First-principles data

a-Zn2SiO4, reaction Si-O + H2O → Si-OH + H-O of one molecule with one Si-O bond, for a representative 1.65 Å bond between the Si under attack (bound to 4 O) and the leaving-group O (bound to 1 Si and 2 Zn, at 117° and 134° to the bond)
functional: r2SCAN+rVV10
remark: not checked against measurements; a learned potential made the glass; other bonds change too; the search is unsure in glasses with a metal
energy of the molecule beside the bond before it reacts (relative to the free gas and the empty glass): -0.67 eV

isolated neutral Y–Pt atom pair, most stable electronic state found, plus sign indicates excess positive charge on the Pt side
functional: scalar-relativistic r2SCAN
dipole moment (1.4 Å apart): -0.74 D
dipole moment (1.5 Å apart): -0.97 D
dipole moment (1.6 Å apart): -1.16 D
dipole moment (1.8 Å apart): -1.57 D
dipole moment (2 Å apart): -2.17 D

gas-phase dissociative ionization e⁻ + WO(NMe2) → W(NMe2)⁺ + O + 2 e⁻
functional: CCSD(T)//ωB97X-D3(BJ)
remark: not checked against measurements
thermochemical threshold energy at 0 K: 13.76 eV

V_N in the a-HfO2/TiN(001) stack (two TiN(001) electrodes, O excess of 5.2 nm⁻²), N = 8.6×10¹³ cm⁻², inside the electrode at 4.3 Å from interface 1, first shell of 6 Ti
functional: LAK
remark: one site in one model; includes another atom's leaving its site; includes a wider rearrangement of the stack; not checked against measurements
formation energy at the electrode's Fermi level (against N2 molecules): 2.38 eV

C49-TiSi2(021) slab (bulk axes a < c < b) with a layer of Ti adatoms on its Si-terminated surface, 1.36 nm² of surface per periodic cell
functional: r2SCAN+rVV10//rev-vdW-DF2
remark: not checked against measurements
mean formation energy per adsorbate (0.7 per nm², against Ti(s)): -0.60 eV

Al2O3 on cation-terminated In0.5Ga0.5As(001), O atom (bonded to 3 Al at 1.78 to 1.79 Å; 2.5 Å from the defect's centre; 5.7 Å into the amorphous Al2O3 from the interface) at an O vacancy (charge +2; 4.5 Å into the amorphous Al2O3 from the interface) in a stack
functional: r2SCAN ΔSCF on HSE06 geometries
remark: atoms' shifts narrowly missed their lab check; one small model of the interface; the alloy is an ordered stand-in
core-level O 1s binding-energy shift (relative to the mean line inside the amorphous Al2O3 without the defect): 1.65 eV

Si27C18O45H54 supercell representing low-k OSG (SiCOH) with 2 terminal methyls per 3 Si, reaction Si-CH3 + CH3OH → Si-OCH3 + CH4 of one molecule with one Si-CH3 bond, representative scissile bond of 1.85 Å, attacked Si center bearing 3 O and 1 C, departing C bearing 3 H and 1 Si, angled 111°, 111° and 111° from that bond
functional: transition-state theory on r2SCAN+rVV10
remark: not checked against measurements; the glass is a bond-switching model; may be several orders of magnitude too high; no tunnelling or back reaction
log10 of the rate constant in s⁻¹ (once the molecule is beside the bond, 25 °C): -22.8
log10 of the rate per bond in s⁻¹ (in equilibrium with the gas at 1 bar, 25 °C): -25.1

hafnon (HfSiO4), La_{Hf}, ground-state structure at each charge state q
functional: DD-r2SCAN
remark: not checked against measurements
relaxation volume (charge -1, Fermi level at the valence band top): 18.0 Å³
relaxation volume (charge -1, Fermi level at the conduction band bottom): 14.1 Å³
slope of the formation energy with tensile biaxial strain in the (001) plane (charge -1, Fermi level at the valence band top): -381 meV/%
slope of the formation energy with tensile strain under uniaxial stress along [100] (charge -1, Fermi level at the valence band top): -181 meV/%

a 6-atom Ta cluster on monolayer WSe2, unreacted with the surface
functional: PBEsol
remark: the same calculation in r2SCAN+rVV10 missed its lab check
energy of the heaped or upright form less the flat-lying form: -4.14 eV

chlorine-covered silicon (001)-2×1 surface with its in-plane lattice parameter changed by +1.5%, reaction Ge (second layer) + Si (top layer) → Ge (top layer) + Si (second layer) (direct exchange between the top two layers; the two bonded atoms swap places directly, with no adatom or vacancy to help), cell cross-section 2.44 nm² parallel to the surface
functional: HSE06-D3(BJ)//r2SCAN+rVV10
remark: not checked against measurements
reaction energy: 0.33 eV

IrAl (space group Pm-3m, #221)
functional: r2SCAN
remark: not checked against measurements
bulk ballistic conductance per area at 300 K (along [10-1]): 0.306 ×10¹⁵ S/m²

surface reaction AlH3Br_ads → AlH3_ads + Br_ads on single-crystal Mo(110)
functional: harmonic transition-state theory on rev-vdW-DF2
remark: this method missed its lab check on barriers; no saddle, as the path falls straight to the products; further bonds break past the saddle
log10 of the backward rate constant in s⁻¹ (300 °C, per site at unit coverages): 9.5

(001) surface of CuCl2, reaction Cu* + 2 Cl* + 2 PMe3(g) → Cu vacancy + CuCl2(PMe3)2(g) at a top Cu atom (originally bonded to 4 Cl), simulation cell with a 1.67 nm² cross-section parallel to the surface
functional: RPBE//r2SCAN+rVV10
remark: not checked against measurements; a lower magnetic state may exist; its electronic state is in doubt
overall reaction energy per atom removed: -0.63 eV

conversion of MoONCl2* and H* to MoONCl* and HCl* on the mixed Mo–N termination of β-Mo2N(001)
functional: r2SCAN+rVV10//rev-vdW-DF2
remark: this method puts whole depositions too far uphill
reaction energy (each species adsorbed separately): 2.17 eV

bare Ru(0001) substrate, ordered monolayer of the carboxylic acid C12H24O3 (R-COOH → RCOO* + ½ H2, R = 11-hydroxyundecyl)
functional: rev-vdW-DF2
remark: not checked against measurements; a small difference, which magnifies errors
reaction energy per added molecule (on going from 3.97 to 4.54 per nm², negative if favourable): -2.6 eV
reaction energy per added molecule (on going from 4.54 to 5.29 per nm², negative if favourable): -1.7 eV

a-SiN:H ([H] = 20 at.%, cell composition Si44N62H26), reaction Si-N + H2O → Si-OH + H-N of one molecule with one Si-N bond, scission of a representative 1.8 Å bond, with 4 N around the attacked silicon and 3 Si around the leaving nitrogen, whose other bonds lie 113° and 140° from it
functional: r2SCAN+rVV10
remark: the glass is a bond-switching model; the attacked bond doesn't fully break; includes a lasting rearrangement of the glass
zero-point correction to the transition-state energy (relative to the free gas and the empty glass): -0.01 eV
zero-point correction to the reaction energy (from the free gas and the empty glass): 0.16 eV

amorphous InGaZnO4 generated with a cooling rate of 3 K/ps, O atom (bonded to 3 Ga; 2.90 Å from the defect) at interstitial H (charge -1; as H on metal; nearest metals Zn at 1.7 Å, Zn at 1.9 Å, In at 2.2 Å, Ga at 2.7 Å and Ga at 3.1 Å)
functional: LAK on r2SCAN geometries
remark: such values missed their lab check; a learned potential made the glass; usually not the lowest form at this charge; includes a lasting rearrangement of the glass
quadrupole coupling C_Q of ¹⁷O: 5.25 MHz

substitutional C at the B site with an adjacent H adatom in a freestanding h-BN monolayer
functional: HSE06
remark: the same atoms are lower as another defect; one charge is never the lowest in HSE06 (negative U); the conduction band edge is a weakly bound state; such values missed their lab check
transition level below conduction band (+2/+1): 6.10 eV

one hydrogen atom introduced into the amorphous Ir45Ta55 structure, in one cell, at the highest saddle of the easiest endless path, with nearby atoms Ir 1.70, Ta 1.86, Ta 1.86 Å away, without zero-point energy
functional: PBEsol on rescaled r2SCAN geometries
remark: the same calculation in r2SCAN missed its lab check on diffusion barriers; for H in metallic glasses such barriers are mostly above the measured ones; a learned potential made the glass
activation energy of permeation (per atom, from H2 gas): 0.41 eV
activation energy of diffusion: 0.91 eV

thermal atomic layer deposition of iridium on the Ir(111) surface from Ir(EtCp)(chd) followed by N2H4, doses: 10 Pa for 2 s then 100 Pa for 10 s, with 5 s purges, chd: 1,3-cyclohexadiene
functional: a mean-field microkinetic model on optB88-vdW//rev-vdW-DF2 (worse than guessing on published processes)
remark: this model missed its lab check; the model has no sink for the precursor's carbon, so any that stays limits growth; no growth of Ir, with solid C favoured; that may be false, as this functional puts deposition too far uphill; not yet steady
net Ir growth per cycle (100 °C): 0.0073 atoms/nm²
net Ir growth per cycle (300 °C): 0.013 atoms/nm²

gas-phase dissociation Ti(OEt)4⁻ → Ti(OEt)3⁻ + OEt
functional: ωB97M-V//ωB97X-D3(BJ)
remark: not checked against measurements; a structure keeps a stray imaginary mode
dissociation energy at 0 K: 4.30 eV

gaseous GeH2Me2, name: dimethylgermane
functional: binary-encounter-Bethe (BEB) theory on Hartree-Fock orbitals with an ωB97M-V threshold
remark: not checked against measurements
total electron-impact ionization cross section at 12 eV: 0.189 Å²
total electron-impact ionization cross section at 15 eV: 1.25 Å²
total electron-impact ionization cross section at 20 eV: 3.73 Å²
total electron-impact ionization cross section at 30 eV: 7.17 Å²
total electron-impact ionization cross section at 50 eV: 9.72 Å²
total electron-impact ionization cross section at 70 eV: 10.1 Å²

adsorbate-free Co(0001), Cl atom (in Cl3Mo; bonded to Mo) of the adsorbed product of the step MoCl4* → MoCl3* + Cl* (earlier: MoCl5 dissociates at its bond to Cl), θ = 1.19 nm⁻²
functional: PBEsol ΔSCF on r2SCAN+rVV10 geometries
remark: its lab check passed, but had no case like this; the product may have lower forms
core-level Cl 2p3/2 binding energy (from the Fermi level, calibrated to one measured line): 198.44 eV

HfN (space group Fm-3m, #225), random substitution of hafnium by molybdenum, 6% of Hf sites, equivalent to 2.9 per 100 total lattice sites
functional: LDA on PBEsol geometries
density of states at the Fermi level: 0.29 states/(eV atom)

amorphous phase of In-Ga-Zn-O with 5:1:3 cation stoichiometry, In atom (neighbours O at 2.10, 2.11, 2.12, 2.12 and 2.17 Å; nearest metal In at 3.03 Å), quenched structure 2, no defects
functional: r2SCAN ΔSCF
remark: not checked against measurements; a learned potential made the glass
core-level In 3d binding-energy shift (relative to its element's mean in the defect-free film): -0.05 eV

pristine Nb(110) surface, reaction SiMe3(NMe2) → SiMe3* + NMe2* (dissociative adsorption), cell cross-section 1.23 nm² parallel to the surface
functional: r2SCAN+rVV10
remark: not checked against measurements
adsorption energy before reaction (negative if bound): -1.15 eV
reaction energy (from the separated reactants to the product): -2.08 eV

rock-salt TiC (space group Fm-3m, #225), r2SCAN lattice parameters and atomic positions
functional: r2SCAN + Boltzmann transport with a constant mean free path
remark: this method missed its lab check; the mean Hall coefficient's sign depends on the scattering that is assumed
ordinary weak-field Hall coefficient at 295 K (negative if electron-like): -4.26 ×10⁻¹⁰ m³/C

aqueous conversion of [Cd(C2H2N3)(H2O)5]⁺ (octahedral, singlet, ligand bound by 1 ring N) to [Cd(C2H3N3)(OH)(H2O)3]⁺ (trigonal bipyramidal, singlet, ligand bound by 1 ring N, protonated at ring N), balanced by liquid water; ligand, in any protonation state: 1,2,4-triazole
functional: r2SCAN-D4/SMD//B3LYP-D4 with no outer waters
remark: not checked against measurements
standard Gibbs energy change at 25 °C: 18.1 kJ/mol

4H-SiC, Fe_{Si}, 4H polytype, charge +2, spin 1, on the hexagonal site of Si, about C3v symmetry, nucleus: C with 1 Fe at 1.91 Å and 3 Si at 1.92 to 1.93 Å, 1.91 Å from the atom with the most spin
functional: DD-PBE0 on HSE06 geometries
remark: may be spin-contaminated
isotropic ¹³C hyperfine coupling a: -9.60 MHz
axial ¹³C hyperfine coupling b (A∥ = a + 2b): -4.44 MHz
net spin on the atom (in its Voronoi cell): -0.075 electrons

low-cristobalite SiO2(101) surface with 4.9 F per 100 Å², etch step (*O)SiF3 + COF2(g) → *OCOF + SiF4(g) (COF2 breaking the last Si-O back bond; once the site has reacted with 2 HF), computational cell spanning 1.63 nm² in the surface plane
functional: transition-state theory on RPBE//r2SCAN+rVV10
remark: r2SCAN+rVV10 missed its lab check on barriers
log10 of the rate of crossing the barrier in s⁻¹ (from the gas at 1 Torr, per free site, 25 °C): -48.8
log10 of the rate of crossing the barrier in s⁻¹ (from the gas at 1 Torr, per free site, 250 °C): -28.0
log10 of the rate of crossing the barrier in s⁻¹ (from the gas at 1 Torr, per free site, 600 °C): -16.8

a-SiC:H (42 at.% H, Si40C44H60), reaction Si-H + HCl → Si-Cl + H2 of one molecule with one Si-H bond, at one 1.49 Å bond picked for a low transition state and for a low product, with the attacked Si bonded to 1 H and 3 C, and the leaving H to 1 Si
functional: r2SCAN+rVV10
remark: the glass is a bond-switching model
zero-point correction to the energy of the molecule beside the bond before it reacts (relative to the free gas and the empty glass): 0.05 eV
zero-point correction to the transition-state energy (relative to the free gas and the empty glass): 0.00 eV
zero-point correction to the reaction energy (from the free gas and the empty glass, with the by-product removed to the gas): -0.10 eV

Si, Te_{Si}-S_{Si}, charge 0, atom: S with 3 Si at 2.31 Å, part of the defect
functional: r2SCAN ΔSCF
remark: such values missed their lab check, which had only other elements; one k-point can split like atoms by about 0.3 eV
initial-state part of the S 2p shift (relative to S on Si's site at charge 0): -0.90 eV